Simulation summary

| compound | space group | theory | remark | ΔEf [eV atom⁻¹] | measured |
|---|---|---|---|---|---|
| CaFe₂SiP | I4mm | WC | doubtful: it includes the strain energy of another functional's geometry | -0.72 | - |
| beta-dichromium nitride | - | optPBE-vdW | doubtful: it includes the strain energy of another functional's geometry | -0.44 | formation enthalpy -27.3 kcal/mol, or -0.395 eV/atom (298 K) |
| Sc₄InGaN₂ | P6̄m2 | HSE06 | doubtful: it includes the strain energy of another functional's geometry | -1.30 | - |
| Pt₃Cu₄ | I4/mmm | r2SCAN+SOC | doubtful: it includes the strain energy of another functional's geometry | -0.11 | - |
| CsKAc₂Cl₈ | Imma | HSE06 | - | -2.45 | - |
| Ti5O2 | C2/c | HSE06 | doubtful: it includes the strain energy of another functional's geometry | -1.65 | - |
| Mg₃CdHf₄Pt₆ | Pm | PBEsol | doubtful: it relaxed to a cell whose proportions differ from the given one's by over 8% | -0.81 | - |
| Mo2SiGe3 | Cm | r2SCAN+D3(BJ) | doubtful: it includes the strain energy of another functional's geometry | -0.22 | - |